{"compound": "cubic Cl6CsMg2Rb", "space_group": "Fm-3m", "method": "rev-vdW-DF2", "energy of mixing from RbMgCl3 and CsMgCl3 in the Pm-3m structure [meV/atom]": 1.563}